- H atom in an interstitial position near the boundary between monoclinic HfO2(001) and amorphous SiO2, 0.6 Å into the monoclinic HfO2 from interface 2, bonded to 1 O at charge +2, bonded to 1 Hf + 1 Si at charge -1: HISS (remark: one site in one model; shallow levels aren't counted; its depth differs with its charge) stable charge state with the Fermi level at the VBM of monoclinic HfO2 2 e, charge state of lowest formation energy, Fermi level at the CBM of monoclinic HfO2 -1 e